DFT results

| Compound | Symmetry | Method | Result |
|---|---|---|---|
| ordered K0.5Na0.5TaO3 | P4/mmm, No. 123 | r²SCAN + spin-orbit coupling | valence spin splitting 0.00 meV; valence spin splitting coefficient α 0.00 eV Å; conduction split off energy 0.44 eV; conduction spin splitting 0.00 meV; conduction spin splitting coefficient α 0.00 eV Å |
| KVO2(HPO4) | Pbca, No. 61 | r²SCAN + spin-orbit coupling | valence spin splitting 0.00 meV; valence spin splitting coefficient α 0.00 eV Å; conduction spin splitting 0.00 meV; conduction spin splitting coefficient α 0.00 eV Å |
| Na3Ag2Br5 | I4/mmm, No. 139 | r²SCAN + spin-orbit coupling | valence spin splitting 0.00 meV; valence spin splitting coefficient α 0.00 eV Å; conduction spin splitting 0.00 meV; conduction spin splitting coefficient α 0.00 eV Å |
| KSbTe2S6 | R3, No. 146 | r²SCAN + spin-orbit coupling | valence spin splitting 20 meV; valence spin splitting coefficient α 0.34 eV Å; conduction spin splitting 240 meV; conduction spin splitting coefficient α 1.2 eV Å |
| BaPbHgO2I2 | Cm, No. 8 | r²SCAN + spin-orbit coupling | valence spin splitting 150 meV; valence spin splitting coefficient α 0.82 eV Å; conduction spin splitting 630 meV |
| Fr2RbF3 | Immm, No. 71 | r²SCAN + spin-orbit coupling | valence spin splitting 0.00 meV; valence spin splitting coefficient α 0.00 eV Å; conduction spin splitting 0.00 meV; conduction spin splitting coefficient α 0.00 eV Å |
| Cs5IF4 | C2/m, No. 12 | r²SCAN + spin-orbit coupling | valence spin splitting 0.00 meV; valence spin splitting coefficient α 0.00 eV Å; conduction spin splitting 0.00 meV; conduction spin splitting coefficient α 0.00 eV Å |
| Ca3Ge4 | P6_3/m, No. 176 | r²SCAN + spin-orbit coupling | valence spin splitting 0.00 meV; valence spin splitting coefficient α 0.00 eV Å; conduction spin splitting 0.00 meV; conduction spin splitting coefficient α 0.00 eV Å |